Computed values

r2SCAN ΔSCF run on monoclinic HfO2, Li_i–V_Hf pair, charge -1, atom: Li with 5 O at 1.94 to 2.30 Å, part of the defect (remark: such values missed their lab check, which had only other elements) finished: Li 1s BE shift referenced to the lithium-on-hafnium defect with charge -3 = 0.51 eV, initial-state contribution to the Li 1s core-level shift relative to substitutional Li on the Hf site in charge state -3 = 0.52 eV, final-state contribution to the Li 1s core-level shift relative to Li on the Hf site in charge state -3 = -0.01 eV